Relaxed structures from a DFT study of the reaction O-H* + Si(NCO)4 → O-Si(NCO)3* + HNCO (first ligand exchange) on hydroxylated α-Al2O3(0001), with 15.3 bridging OH per nm²

They can include metastable forms, forms that only their symmetry keeps from distorting, and reference structures, such as a clean host or a free molecule. Many lattices were held, and may come from another functional. Learned potentials proposed many of the starting structures, and made any amorphous part.

A slab (49 Al, 3 C, 20 H, 3 N, 87 O and 1 Si atoms), relaxed in r2SCAN+rVV10 with the first 35 atoms held:
163
Lattice="12.5758 0 0 -6.2879 10.891 0 0 0 27.5" pbc="T T F"
Al 0.001 0 6
Al 8.085 1.556 6
Al 3.594 3.112 6
Al -0.897 4.668 6
Al 7.187 6.224 6
Al 2.696 7.78 6
Al -1.796 9.335 6
O 11.002 0.59 6.137
O 1.299 1.069 6.137
O 3.871 1.453 6.137
O 6.511 2.146 6.137
O 9.383 2.625 6.137
O -0.621 3.009 6.137
O 2.019 3.702 6.137
O 4.892 4.181 6.137
O 7.464 4.565 6.137
O -2.472 5.258 6.137
O 0.401 5.737 6.137
O 2.972 6.121 6.137
O 5.612 6.814 6.137
O -4.091 7.293 6.137
O -1.519 7.677 6.137
O 1.121 8.369 6.137
O 3.994 8.848 6.137
O 6.565 9.233 6.137
O -3.37 9.925 6.137
O -0.498 10.404 6.137
O 2.074 10.789 6.137
Al 5.391 1.038 7.002
Al 0.899 2.594 7.002
Al 8.984 4.149 7.002
Al 4.492 5.705 7.002
Al 0.001 7.261 7.002
Al -4.491 8.817 7.002
Al 3.594 10.373 7.002
Al 2.696 0.518 7.278
Al 10.779 2.074 7.277
Al 6.29 3.631 7.279
Al 1.798 5.188 7.279
Al -2.695 6.743 7.279
Al 5.39 8.299 7.282
Al 0.9 9.856 7.279
O 4.279 0.067 8.278
O 6.788 0.562 8.275
O 9.6 0.932 8.274
O -0.214 1.622 8.28
O 2.297 2.113 8.274
O 5.107 2.488 8.275
O 7.87 3.179 8.277
O 10.382 3.669 8.271
O 0.617 4.045 8.278
O 3.372 4.736 8.286
O 5.886 5.225 8.276
O 8.699 5.599 8.273
O -1.108 6.291 8.281
O 1.401 6.783 8.284
O 4.2 7.148 8.287
O 6.97 7.847 8.275
O -3.089 8.339 8.273
O -0.277 8.711 8.28
O 2.475 9.402 8.281
O 4.99 9.894 8.275
O -4.773 10.268 8.276
Al 8.09 1.556 9.15
Al 3.596 3.107 9.14
Al -0.899 4.663 9.139
Al 7.183 6.223 9.148
Al -1.792 9.336 9.147
Al 2.694 7.787 9.161
Al 6.289 10.886 9.156
Al 5.399 1.039 9.607
Al 0.892 2.583 9.603
Al 8.977 4.151 9.605
Al 4.487 5.707 9.616
Al 0.005 7.265 9.607
Al -4.493 8.822 9.605
Al 3.594 10.375 9.609
O 8.359 0.129 10.448
O -2.283 5.149 10.446
O 8.305 7.187 10.445
O 3.809 8.734 10.449
O 11.19 0.481 10.463
O 1.115 0.963 10.465
O 3.874 1.671 10.457
O 6.697 2.045 10.46
O 9.201 2.524 10.459
O -0.619 3.239 10.459
O 2.199 3.572 10.462
O 4.697 4.071 10.462
O 7.463 4.796 10.456
O 0.231 5.64 10.477
O 2.946 6.328 10.505
O 5.799 6.704 10.457
O -1.512 7.906 10.459
O 1.306 8.24 10.496
O 6.567 9.462 10.455
O -3.178 9.815 10.457
O -0.673 10.299 10.465
Al 2.695 0.512 11.382
Al 10.781 2.075 11.392
Al 6.295 3.648 11.397
Al 1.794 5.144 11.369
Al -2.7 6.748 11.372
Al 5.403 8.301 11.402
Al 0.918 9.86 11.387
Al 12.554 0.015 11.731
Al 8.062 1.592 11.715
Al 3.6 3.105 11.696
Al -0.931 4.689 11.694
Al 7.189 6.256 11.715
Al 2.722 7.789 11.737
Al -1.811 9.355 11.711
O 9.605 1.114 12.546
O 6.945 0.45 12.601
H 4.837 0.602 12.631
O -0.422 1.546 12.623
O 2.469 2 12.619
O 5.127 2.664 12.568
O 7.653 3.11 12.616
O -2.043 3.57 12.598
O 0.603 4.268 12.592
O 3.18 4.643 12.564
O 6.026 5.154 12.569
O 8.725 5.772 12.553
O -1.314 6.233 12.568
H 4.473 6.432 12.639
H -0.605 6.895 12.551
O 4.255 7.38 12.607
O 6.798 7.782 12.594
O -2.948 8.233 12.58
H 7.553 8.394 12.618
O -0.273 8.891 12.601
O 2.316 9.347 12.567
O 5.125 9.782 12.582
H 3.07 9.965 12.576
O -4.76 10.444 12.558
O -2.207 10.878 12.619
H 0.339 2.149 12.663
H 8.399 3.732 12.666
O 1.642 6.746 12.846
H 2.884 1.661 13.418
H -1.685 3.27 13.438
H 2.832 4.485 13.444
H 5.386 9.419 13.434
H 7.34 0.257 13.459
H 9.764 1.24 13.482
H 5.344 2.885 13.474
H 0.568 4.59 13.498
H 6.256 4.97 13.484
H 8.894 5.991 13.472
H -2.663 7.968 13.459
H -0.21 9.299 13.467
H -4.602 10.651 13.479
Si 1.645 6.802 14.442
N 0.222 6.057 15.058
C 2.026 9.476 15.146
N 2.88 5.86 15.167
C -0.946 6.318 15.198
N 1.703 8.324 15.202
O 2.278 10.62 15.201
C 4.062 5.686 15.289
O -2.079 6.523 15.4
O 5.19 5.429 15.46

A slab (49 Al, 3 C, 20 H, 3 N, 87 O and 1 Si atoms), relaxed in r2SCAN+rVV10 with the first 35 atoms held:
163
Lattice="12.5758 0 0 -6.2879 10.891 0 0 0 27.5" pbc="T T F"
Al 0.001 0 6
Al 8.085 1.556 6
Al 3.594 3.112 6
Al -0.897 4.668 6
Al 7.187 6.224 6
Al 2.696 7.78 6
Al -1.796 9.335 6
O 11.002 0.59 6.137
O 1.299 1.069 6.137
O 3.871 1.453 6.137
O 6.511 2.146 6.137
O 9.383 2.625 6.137
O -0.621 3.009 6.137
O 2.019 3.702 6.137
O 4.892 4.181 6.137
O 7.464 4.565 6.137
O -2.472 5.258 6.137
O 0.401 5.737 6.137
O 2.972 6.121 6.137
O 5.612 6.814 6.137
O -4.091 7.293 6.137
O -1.519 7.677 6.137
O 1.121 8.369 6.137
O 3.994 8.848 6.137
O 6.565 9.233 6.137
O -3.37 9.925 6.137
O -0.498 10.404 6.137
O 2.074 10.788 6.137
Al 5.39 1.038 7.002
Al 0.899 2.594 7.002
Al 8.984 4.149 7.002
Al 4.492 5.705 7.002
Al 0.001 7.261 7.002
Al -4.49 8.817 7.002
Al 3.594 10.373 7.002
Al 2.696 0.518 7.277
Al 10.779 2.075 7.279
Al 6.291 3.631 7.278
Al 1.797 5.189 7.28
Al -2.694 6.742 7.281
Al 5.391 8.298 7.279
Al 0.898 9.855 7.279
O 4.276 0.069 8.279
O 6.787 0.56 8.276
O 9.6 0.931 8.276
O -0.214 1.624 8.279
O 2.296 2.116 8.275
O 5.105 2.486 8.274
O 7.871 3.177 8.279
O 10.385 3.668 8.276
O 0.615 4.047 8.28
O 3.374 4.739 8.283
O 5.89 5.227 8.272
O 8.703 5.597 8.276
O -1.109 6.291 8.284
O 1.4 6.785 8.281
O 4.205 7.152 8.284
O 6.971 7.844 8.277
O -3.092 8.339 8.275
O -0.28 8.713 8.28
O 2.477 9.402 8.281
O 4.991 9.894 8.275
O -4.775 10.268 8.276
Al 0 -0.001 9.146
Al 3.595 3.113 9.138
Al 8.086 1.555 9.152
Al -0.898 4.667 9.155
Al 7.19 6.218 9.151
Al 2.694 7.784 9.155
Al -1.795 9.337 9.15
Al 5.39 1.041 9.607
Al 0.897 2.593 9.603
Al 8.987 4.146 9.611
Al 4.491 5.706 9.608
Al -0.002 7.266 9.611
Al -4.491 8.813 9.604
Al 3.59 10.375 9.607
O 4.719 4.067 10.44
O 8.356 0.125 10.451
O 11.188 0.475 10.462
O 1.106 0.965 10.465
O 3.858 1.677 10.459
O 6.697 2.034 10.463
O 9.205 2.518 10.466
O -0.608 3.229 10.471
O 2.202 3.592 10.461
O 7.468 4.785 10.46
O -2.273 5.137 10.456
O 0.236 5.647 10.483
O 2.96 6.358 10.485
O 5.802 6.692 10.459
O 8.299 7.178 10.451
O -1.522 7.91 10.459
O 1.3 8.253 10.488
O 3.813 8.739 10.455
O 6.563 9.452 10.454
O -3.188 9.821 10.452
O -0.688 10.305 10.466
Al 2.684 0.518 11.377
Al 10.788 2.074 11.397
Al 6.3 3.625 11.392
Al 1.818 5.196 11.393
Al -2.698 6.737 11.377
Al 5.404 8.282 11.382
Al 0.894 9.865 11.386
Al 8.07 1.58 11.722
Al 3.598 3.129 11.684
Al -0.887 4.681 11.724
Al 7.176 6.233 11.723
Al 2.698 7.816 11.727
Al -1.832 9.364 11.716
Al 6.251 10.876 11.71
O 3.219 4.665 12.544
O 4.243 7.319 12.545
O 4.046 0.008 12.612
O 6.943 0.45 12.608
H 4.795 0.632 12.646
O 9.615 1.1 12.554
O -0.43 1.494 12.641
O 2.391 2.067 12.605
O 5.11 2.647 12.554
O 7.667 3.099 12.618
O -2.006 3.556 12.61
O 0.66 4.369 12.638
O 6.04 5.106 12.598
H 3.971 5.283 12.581
O 8.719 5.765 12.563
O -1.315 6.228 12.563
H -0.612 6.898 12.562
O 6.778 7.762 12.61
O -2.973 8.235 12.566
H 7.547 8.359 12.624
O -0.291 8.899 12.591
O 2.286 9.354 12.577
O 5.134 9.755 12.599
H 3.024 9.991 12.597
O -4.769 10.456 12.553
H 0.418 1.956 12.658
H 8.414 3.722 12.651
O 1.642 6.724 12.787
H 1.063 3.525 12.875
H 6.399 4.826 13.446
H 5.507 9.479 13.441
H 7.326 0.211 13.459
H 9.774 1.25 13.488
H 2.761 1.832 13.465
H 5.216 2.874 13.481
H -1.654 3.291 13.465
H 8.911 5.997 13.475
H 4.402 7.527 13.468
H -2.756 7.996 13.472
H -0.206 9.267 13.474
H -4.579 10.633 13.474
Si 1.605 6.634 14.387
C 2.871 4.25 15.11
N 0.047 6.82 15.058
C -1.142 6.861 15.11
N 2.526 7.905 15.1
O 3.485 3.249 15.166
N 2.225 5.253 15.162
O -2.309 6.95 15.239
C 2.517 9.103 15.197
O 2.567 10.262 15.363

A slab (49 Al, 3 C, 20 H, 3 N, 87 O and 1 Si atoms), relaxed in r2SCAN+rVV10 with the first 35 atoms held:
163
Lattice="12.5758 0 0 -6.2879 10.891 0 0 0 27.5" pbc="T T F"
Al 0.001 0 6
Al 8.085 1.556 6
Al 3.594 3.112 6
Al -0.897 4.668 6
Al 7.187 6.224 6
Al 2.696 7.78 6
Al -1.796 9.335 6
O 11.002 0.59 6.137
O 1.299 1.069 6.137
O 3.871 1.453 6.137
O 6.511 2.146 6.137
O 9.383 2.625 6.137
O -0.621 3.009 6.137
O 2.019 3.702 6.137
O 4.892 4.181 6.137
O 7.464 4.565 6.137
O -2.472 5.258 6.137
O 0.401 5.737 6.137
O 2.972 6.121 6.137
O 5.612 6.814 6.137
O -4.091 7.293 6.137
O -1.519 7.677 6.137
O 1.121 8.369 6.137
O 3.994 8.848 6.137
O 6.565 9.233 6.137
O -3.37 9.925 6.137
O -0.498 10.404 6.137
O 2.074 10.788 6.137
Al 5.39 1.038 7.002
Al 0.899 2.594 7.002
Al 8.984 4.149 7.002
Al 4.492 5.705 7.002
Al 0.001 7.261 7.002
Al -4.49 8.817 7.002
Al 3.594 10.373 7.002
Al 2.695 0.518 7.281
Al 10.78 2.073 7.28
Al 6.29 3.63 7.278
Al 1.798 5.187 7.28
Al -2.695 6.743 7.277
Al 5.39 8.3 7.281
Al 0.9 9.855 7.277
O 4.277 0.07 8.279
O 6.788 0.56 8.275
O 9.6 0.932 8.277
O -0.213 1.623 8.28
O 2.296 2.122 8.289
O 5.109 2.491 8.282
O 7.87 3.177 8.278
O 10.381 3.67 8.274
O 0.621 4.043 8.284
O 3.376 4.729 8.286
O 5.885 5.221 8.279
O 8.698 5.598 8.272
O -1.115 6.291 8.274
O 1.399 6.781 8.276
O 4.203 7.149 8.281
O 6.97 7.846 8.276
O -3.092 8.34 8.274
O -0.283 8.712 8.275
O 2.479 9.403 8.273
O 4.992 9.895 8.275
O -4.773 10.269 8.278
Al -0.9 4.666 9.142
Al 7.186 6.222 9.142
Al 2.693 7.785 9.149
Al -1.795 9.336 9.147
Al 0.002 0 9.158
Al 8.088 1.552 9.15
Al 3.601 3.109 9.155
Al 5.393 1.037 9.609
Al 0.897 2.594 9.617
Al 8.978 4.146 9.604
Al 4.486 5.705 9.61
Al -0.001 7.267 9.6
Al -4.493 8.821 9.606
Al 3.595 10.371 9.608
O 0.195 5.629 10.443
O 8.308 7.185 10.446
O 3.806 8.734 10.445
O 8.363 0.12 10.459
O 11.189 0.476 10.464
O 1.113 0.966 10.47
O 3.865 1.678 10.456
O 6.702 2.035 10.458
O 9.198 2.518 10.461
O -0.627 3.232 10.458
O 2.211 3.605 10.514
O 4.69 4.082 10.492
O 7.463 4.79 10.454
O -2.294 5.145 10.456
O 2.959 6.31 10.479
O 5.801 6.7 10.456
O -1.516 7.902 10.457
O 1.313 8.254 10.451
O 6.565 9.46 10.456
O -3.18 9.813 10.459
O -0.677 10.298 10.463
Al 2.694 0.51 11.389
Al 10.781 2.066 11.387
Al 6.3 3.636 11.385
Al 1.745 5.193 11.37
Al -2.693 6.744 11.376
Al 5.399 8.304 11.395
Al 0.916 9.841 11.382
Al 12.549 0.007 11.738
Al 8.065 1.575 11.718
Al 3.589 3.113 11.728
Al -0.943 4.682 11.705
Al 7.189 6.253 11.7
Al 2.71 7.786 11.716
Al -1.81 9.353 11.711
O 5.144 2.642 12.528
O 1.554 6.657 12.542
O 6.95 0.434 12.612
H 4.833 0.593 12.626
O 9.604 1.101 12.561
O -0.426 1.539 12.626
O 2.458 1.984 12.609
O 7.659 3.101 12.621
O -2.052 3.553 12.605
O 0.599 4.228 12.556
O 6.038 5.138 12.579
O 8.716 5.765 12.555
O -1.319 6.214 12.608
H 4.506 6.421 12.555
H -0.585 6.853 12.593
O 4.246 7.355 12.565
O 6.788 7.765 12.596
O -2.938 8.223 12.594
H 7.531 8.391 12.637
O -0.271 8.873 12.57
O 2.282 9.299 12.614
O 5.119 9.768 12.581
O -4.763 10.428 12.556
O -2.21 10.871 12.619
H 0.332 2.148 12.65
H 8.417 3.712 12.656
H 3.049 9.9 12.655
O 3.202 4.581 12.821
H 7.364 0.155 13.435
H 2.831 1.698 13.448
H -1.66 3.272 13.437
H 6.374 4.894 13.446
H -2.56 7.945 13.433
H 9.783 1.332 13.473
H 5.362 2.719 13.456
H 0.695 4.515 13.469
H 8.867 6.034 13.462
H 1.523 6.576 13.495
H -0.136 9.2 13.461
H 5.334 9.425 13.454
H -4.602 10.618 13.481
Si 3.33 4.714 14.398
N 4.409 5.86 15.033
N 3.81 3.222 15.102
N 1.779 5.109 15.068
C 4.715 7.023 15.127
O 5.066 8.115 15.331
C 4.258 2.72 16.103
C 1.222 5.247 16.132
O 4.691 2.166 17.032
O 0.622 5.391 17.119

A slab (49 Al, 4 C, 21 H, 4 N, 88 O and 1 Si atoms), relaxed in r2SCAN+rVV10 with the first 35 atoms held:
167
Lattice="12.5758 0 0 -6.2879 10.891 0 0 0 27.5" pbc="T T F"
Al 0.001 0 6
Al 8.085 1.556 6
Al 3.594 3.112 6
Al -0.897 4.668 6
Al 7.187 6.224 6
Al 2.696 7.78 6
Al -1.796 9.335 6
O 11.002 0.59 6.137
O 1.299 1.069 6.137
O 3.871 1.453 6.137
O 6.511 2.146 6.137
O 9.383 2.625 6.137
O -0.621 3.009 6.137
O 2.019 3.702 6.137
O 4.892 4.181 6.137
O 7.464 4.565 6.137
O -2.472 5.258 6.137
O 0.401 5.737 6.137
O 2.972 6.121 6.137
O 5.612 6.814 6.137
O -4.091 7.293 6.137
O -1.519 7.677 6.137
O 1.121 8.369 6.137
O 3.994 8.848 6.137
O 6.565 9.233 6.137
O -3.37 9.925 6.137
O -0.498 10.404 6.137
O 2.074 10.789 6.137
Al 5.391 1.038 7.002
Al 0.899 2.594 7.002
Al 8.984 4.149 7.002
Al 4.492 5.705 7.002
Al 0.001 7.261 7.002
Al -4.491 8.817 7.002
Al 3.594 10.373 7.002
Al 2.696 0.519 7.278
Al 10.78 2.075 7.279
Al 6.289 3.631 7.279
Al 1.798 5.187 7.279
Al -2.695 6.743 7.279
Al 5.391 8.298 7.279
Al 0.899 9.855 7.279
O 4.277 0.067 8.278
O 6.789 0.559 8.277
O 9.599 0.932 8.277
O -0.215 1.622 8.28
O 2.296 2.115 8.276
O 5.108 2.487 8.277
O 7.87 3.178 8.279
O 10.381 3.671 8.277
O 0.616 4.043 8.278
O 3.377 4.733 8.28
O 5.889 5.226 8.276
O 8.7 5.599 8.278
O -1.114 6.29 8.279
O 1.398 6.783 8.277
O 4.208 7.155 8.277
O 6.97 7.846 8.278
O -3.093 8.338 8.276
O -0.282 8.711 8.278
O 2.479 9.402 8.28
O 4.99 9.895 8.276
O -4.774 10.267 8.277
Al 8.087 1.555 9.149
Al 3.596 3.109 9.149
Al -0.897 4.667 9.148
Al 2.697 7.779 9.15
Al -6.287 10.888 9.148
Al 7.187 6.223 9.15
Al -1.796 9.334 9.15
Al 5.389 1.037 9.607
Al 0.896 2.593 9.605
Al 8.98 4.152 9.608
Al 4.491 5.705 9.606
Al -0.003 7.264 9.607
Al -4.493 8.816 9.607
Al 3.592 10.373 9.608
O 8.363 0.123 10.463
O 11.186 0.48 10.465
O 1.113 0.965 10.462
O 3.867 1.675 10.459
O 6.697 2.033 10.463
O 9.199 2.522 10.462
O -0.621 3.234 10.462
O 2.204 3.584 10.468
O 4.703 4.073 10.461
O 7.46 4.788 10.459
O -2.287 5.144 10.468
O 0.215 5.632 10.458
O 2.971 6.345 10.46
O 5.796 6.701 10.463
O 8.297 7.185 10.459
O -1.522 7.9 10.462
O 1.306 8.257 10.466
O 3.807 8.742 10.463
O 6.56 9.457 10.454
O -3.182 9.813 10.459
O -0.683 10.298 10.463
Al 2.696 0.514 11.379
Al 10.78 2.075 11.383
Al 6.289 3.628 11.387
Al 1.802 5.185 11.373
Al -2.698 6.74 11.39
Al 5.392 8.296 11.388
Al 0.901 9.854 11.384
Al 12.557 0.015 11.713
Al 8.064 1.579 11.715
Al 3.575 3.126 11.717
Al -0.914 4.689 11.713
Al 7.163 6.241 11.717
Al 2.674 7.801 11.718
Al -1.818 9.351 11.718
O -4.761 10.433 12.544
O 6.941 0.444 12.605
H 4.837 0.595 12.634
O 9.604 1.112 12.576
O -0.411 1.544 12.617
O 2.468 1.992 12.637
H 0.341 2.164 12.623
O 5.118 2.653 12.554
O 7.664 3.1 12.622
O -2.025 3.555 12.623
H 8.408 3.727 12.649
O 0.63 4.213 12.56
O 3.175 4.655 12.619
O 6.033 5.111 12.6
H 3.935 5.266 12.632
O 8.702 5.772 12.569
O -1.311 6.212 12.617
O 1.55 6.663 12.605
H -0.564 6.838 12.628
O 4.213 7.326 12.567
O 6.762 7.763 12.619
O -2.951 8.225 12.594
H 7.517 8.378 12.639
O -0.275 8.878 12.564
O 2.272 9.321 12.626
O 5.144 9.781 12.603
O -2.212 10.877 12.622
H 3.029 9.934 12.651
H 7.343 0.159 13.431
H 2.946 1.633 13.393
H -1.59 3.25 13.425
H 0.813 4.551 13.438
H 6.407 4.829 13.439
H 1.949 6.381 13.433
H 5.532 9.524 13.445
H 9.73 1.441 13.468
H 5.262 2.889 13.471
H 8.838 6.066 13.472
H 4.383 7.602 13.468
H -2.63 7.958 13.459
H -0.115 9.153 13.468
H -4.616 10.631 13.47
O 0.207 0.111 15.26
O 3.977 3.382 15.288
O -2.672 6.489 15.284
C -0.021 1.242 15.428
C 2.89 3.787 15.386
C -1.748 5.783 15.398
N 1.781 4.245 15.517
N -0.79 5.082 15.543
N -0.307 2.392 15.637
Si 0.244 3.905 16.141
N 0.269 3.925 17.826
C 0.446 4.388 18.919
O 0.602 4.785 20.003

A slab (49 Al, 4 C, 21 H, 4 N, 88 O and 1 Si atoms), relaxed in r2SCAN+rVV10 with the first 35 atoms held:
167
Lattice="12.5758 0 0 -6.2879 10.891 0 0 0 27.5" pbc="T T F"
Al 0.001 0 6
Al 8.085 1.556 6
Al 3.594 3.112 6
Al -0.897 4.668 6
Al 7.187 6.224 6
Al 2.696 7.78 6
Al -1.796 9.335 6
O 11.002 0.59 6.137
O 1.299 1.069 6.137
O 3.871 1.453 6.137
O 6.511 2.146 6.137
O 9.383 2.625 6.137
O -0.621 3.009 6.137
O 2.019 3.702 6.137
O 4.892 4.181 6.137
O 7.464 4.565 6.137
O -2.472 5.258 6.137
O 0.401 5.737 6.137
O 2.972 6.121 6.137
O 5.612 6.814 6.137
O -4.091 7.293 6.137
O -1.519 7.677 6.137
O 1.121 8.369 6.137
O 3.994 8.848 6.137
O 6.565 9.233 6.137
O -3.37 9.925 6.137
O -0.498 10.404 6.137
O 2.074 10.789 6.137
Al 5.391 1.038 7.002
Al 0.899 2.594 7.002
Al 8.984 4.149 7.002
Al 4.492 5.705 7.002
Al 0.001 7.261 7.002
Al -4.491 8.817 7.002
Al 3.594 10.373 7.002
Al 2.695 0.519 7.282
Al 10.78 2.073 7.279
Al 6.291 3.63 7.28
Al 1.799 5.186 7.278
Al -2.696 6.743 7.276
Al 5.391 8.299 7.279
Al 0.9 9.856 7.276
O 4.276 0.07 8.28
O 6.788 0.556 8.275
O 9.6 0.929 8.277
O -0.213 1.624 8.279
O 2.296 2.127 8.293
O 5.112 2.493 8.285
O 7.871 3.175 8.278
O 10.379 3.668 8.273
O 0.622 4.046 8.291
O 3.379 4.727 8.287
O 5.886 5.22 8.283
O 8.698 5.597 8.276
O -1.121 6.292 8.27
O 1.397 6.781 8.274
O 4.207 7.15 8.277
O 6.972 7.845 8.277
O -3.095 8.339 8.276
O -0.286 8.713 8.276
O 2.479 9.4 8.275
O 4.993 9.892 8.276
O -4.773 10.27 8.277
Al -0.913 4.667 9.144
Al 2.695 7.78 9.143
Al 0.002 0 9.152
Al 8.09 1.549 9.152
Al 3.607 3.109 9.165
Al 7.19 6.221 9.152
Al -1.802 9.338 9.152
Al 5.396 1.033 9.61
Al 0.898 2.597 9.616
Al 8.975 4.142 9.61
Al 4.499 5.705 9.611
Al -0.018 7.282 9.591
Al -4.493 8.812 9.608
Al 3.596 10.366 9.609
O 3.868 1.679 10.449
O 0.171 5.644 10.426
O 8.366 0.11 10.46
O 11.193 0.473 10.46
O 1.117 0.97 10.463
O 6.709 2.026 10.453
O 9.202 2.511 10.462
O -0.627 3.235 10.453
O 2.231 3.619 10.531
O 4.685 4.094 10.519
O 7.459 4.782 10.459
O -2.297 5.138 10.465
O 2.967 6.31 10.455
O 5.808 6.701 10.453
O 8.301 7.181 10.461
O -1.526 7.901 10.457
O 1.311 8.242 10.456
O 3.81 8.726 10.451
O 6.57 9.458 10.459
O -3.184 9.81 10.461
O -0.679 10.292 10.463
Al 1.702 5.227 11.282
Al 2.699 0.504 11.375
Al 10.783 2.064 11.386
Al 6.309 3.614 11.39
Al -2.696 6.737 11.392
Al 5.405 8.296 11.39
Al 0.912 9.837 11.391
Al 12.559 0.014 11.723
Al 8.072 1.562 11.724
Al -0.938 4.676 11.724
Al 7.168 6.238 11.72
Al 2.697 7.781 11.71
Al -1.81 9.346 11.721
Al 3.607 3.104 11.76
O 5.164 2.592 12.517
O 0.653 4.227 12.494
O 1.601 6.601 12.548
O 4.245 7.309 12.513
O 6.955 0.42 12.604
H 4.842 0.594 12.623
O 9.616 1.092 12.561
O -0.416 1.546 12.61
O 2.485 1.97 12.612
H 0.339 2.158 12.61
O 7.672 3.088 12.62
O -2.04 3.546 12.612
O 6.033 5.106 12.585
O 8.706 5.76 12.563
O -1.321 6.202 12.615
H -0.577 6.828 12.646
O 6.771 7.76 12.62
O -2.944 8.22 12.597
O -0.268 8.857 12.562
O 2.278 9.287 12.621
O 5.138 9.777 12.594
O -4.765 10.445 12.57
O -2.204 10.872 12.613
H 8.427 3.702 12.652
H 7.527 8.373 12.658
H 3.037 9.897 12.662
H 4.147 5.133 12.887
O 3.402 4.525 13.121
H 2.93 1.588 13.377
H 5.309 2.854 13.437
H 0.864 4.291 13.431
H 1.935 6.388 13.429
H 5.484 9.502 13.448
H 7.328 0.157 13.45
H 9.789 1.312 13.478
H -1.675 3.264 13.456
H 6.329 4.825 13.456
H 8.867 5.979 13.482
H 4.387 7.415 13.454
H -2.591 7.956 13.451
H -0.105 9.117 13.47
H -4.652 10.723 13.483
N 1.908 3.56 14.944
N 4.979 3.839 14.999
Si 3.356 4.517 15.045
N 3.108 6.245 14.956
C 1.562 2.446 15.237
O 1.189 1.362 15.469
C 2.864 7.141 15.733
C 5.786 3.547 15.858
O 2.629 8.059 16.408
O 6.621 3.249 16.609
N 3.331 4.476 16.838
C 3.475 4.83 17.971
O 3.6 5.141 19.097

A slab (49 Al, 4 C, 21 H, 4 N, 88 O and 1 Si atoms), relaxed in r2SCAN+rVV10 with the first 35 atoms held:
167
Lattice="12.5758 0 0 -6.2879 10.891 0 0 0 27.5" pbc="T T F"
Al 0.001 0 6
Al 8.085 1.556 6
Al 3.594 3.112 6
Al -0.897 4.668 6
Al 7.187 6.224 6
Al 2.696 7.78 6
Al -1.796 9.335 6
O 11.002 0.59 6.137
O 1.299 1.069 6.137
O 3.871 1.453 6.137
O 6.511 2.146 6.137
O 9.383 2.625 6.137
O -0.621 3.009 6.137
O 2.019 3.702 6.137
O 4.892 4.181 6.137
O 7.464 4.565 6.137
O -2.472 5.258 6.137
O 0.401 5.737 6.137
O 2.972 6.121 6.137
O 5.612 6.814 6.137
O -4.091 7.293 6.137
O -1.519 7.677 6.137
O 1.121 8.369 6.137
O 3.994 8.848 6.137
O 6.565 9.233 6.137
O -3.37 9.925 6.137
O -0.498 10.404 6.137
O 2.074 10.789 6.137
Al 5.391 1.038 7.002
Al 0.899 2.594 7.002
Al 8.984 4.149 7.002
Al 4.492 5.705 7.002
Al 0.001 7.261 7.002
Al -4.491 8.817 7.002
Al 3.594 10.373 7.002
Al 2.697 0.52 7.281
Al 10.779 2.075 7.281
Al 6.288 3.628 7.28
Al 1.796 5.182 7.279
Al -2.694 6.742 7.276
Al 5.392 8.301 7.276
Al 0.897 9.857 7.278
O 4.279 0.068 8.278
O 6.79 0.557 8.274
O 9.598 0.928 8.279
O -0.218 1.625 8.275
O 2.294 2.123 8.288
O 5.108 2.492 8.281
O 7.869 3.179 8.28
O 10.377 3.671 8.274
O 0.618 4.043 8.283
O 3.377 4.731 8.284
O 5.884 5.227 8.282
O 8.697 5.6 8.272
O -1.116 6.29 8.274
O 1.399 6.776 8.274
O 4.203 7.152 8.278
O 6.97 7.846 8.276
O -3.09 8.34 8.274
O -0.281 8.709 8.274
O 2.485 9.399 8.28
O 4.991 9.89 8.282
O -4.771 10.269 8.27
Al 0.008 0.01 9.147
Al -0.903 4.664 9.149
Al 7.19 6.224 9.14
Al 2.689 7.774 9.125
Al 8.085 1.551 9.156
Al 3.598 3.106 9.17
Al -1.788 9.338 9.154
Al 5.387 1.037 9.615
Al 0.897 2.601 9.622
Al 8.975 4.145 9.608
Al 4.482 5.695 9.599
Al -0.013 7.26 9.602
Al -4.471 8.823 9.596
Al 3.591 10.371 9.612
O 0.194 5.63 10.447
O 1.313 8.255 10.439
O 6.585 9.472 10.435
O 8.365 0.11 10.468
O 11.185 0.467 10.467
O 1.106 0.962 10.454
O 3.864 1.681 10.457
O 6.702 2.033 10.453
O 9.194 2.515 10.463
O -0.635 3.23 10.456
O 2.21 3.618 10.507
O 4.676 4.084 10.487
O 7.449 4.798 10.452
O -2.301 5.147 10.459
O 2.97 6.308 10.487
O 5.78 6.719 10.459
O 8.3 7.187 10.45
O -1.52 7.903 10.457
O 3.821 8.708 10.476
O -3.178 9.815 10.457
O -0.674 10.295 10.464
Al 5.455 8.342 11.318
Al 2.695 0.511 11.395
Al 10.773 2.068 11.398
Al 6.279 3.632 11.374
Al 1.734 5.174 11.397
Al -2.688 6.747 11.391
Al 0.911 9.848 11.404
Al 12.554 0.028 11.726
Al 8.06 1.586 11.73
Al -0.952 4.68 11.718
Al 7.196 6.247 11.703
Al 2.65 7.765 11.659
Al -1.808 9.357 11.723
Al 3.567 3.122 11.768
O 2.399 1.968 12.54
O 5.144 2.647 12.527
O 5.96 5.186 12.516
H 4.651 6.261 12.501
O 1.549 6.642 12.546
O 6.953 0.43 12.601
O 9.599 1.097 12.567
O -0.435 1.537 12.621
H 0.325 2.147 12.649
O 7.635 3.122 12.605
O 10.509 3.55 12.602
O 0.584 4.224 12.55
O 8.706 5.766 12.559
O -1.333 6.209 12.612
H -0.579 6.823 12.644
O 4.245 7.185 12.618
O 6.761 7.768 12.582
O -2.949 8.226 12.588
H 7.508 8.392 12.649
O -0.264 8.873 12.564
O 2.312 9.251 12.62
O 5.129 9.733 12.569
O -4.781 10.413 12.561
O -2.225 10.868 12.616
H 4.801 0.608 12.663
H 8.387 3.737 12.662
H 3.053 9.883 12.653
O 3.185 4.519 12.928
H 5.373 2.796 13.446
H 6.031 4.945 13.449
H 5.485 9.439 13.414
H 7.249 0.215 13.49
H 9.776 1.319 13.482
H 2.646 1.843 13.469
H -1.71 3.292 13.458
H 0.724 4.461 13.476
H 8.866 5.974 13.481
H 1.806 6.509 13.47
H -2.615 7.971 13.452
H -0.115 9.111 13.482
H -4.593 10.663 13.468
H 4.041 7.213 13.595
Si 3.255 4.499 14.566
N 3.097 6.39 14.858
N 3.445 2.705 14.953
N 4.958 4.702 15.119
N 1.597 4.408 15.236
C 4.249 1.952 15.439
C 0.871 3.58 15.731
C 2.544 7.025 15.731
C 5.585 5.434 15.846
O 5.006 1.172 15.883
O 0.099 2.836 16.197
O 6.249 6.114 16.527
O 2.017 7.679 16.544
